Computed values

[AM05] VWMoPd in I4mm: density of states within about 0.4 eV of the Fermi energy = 0.709 states/eV per atom
[r2SCAN meta-GGA] Zr4SnC2Se in P-6m2, biaxially strained by -0.75% in the (0001) plane: strain perpendicular to the (0001) plane = 0.503 %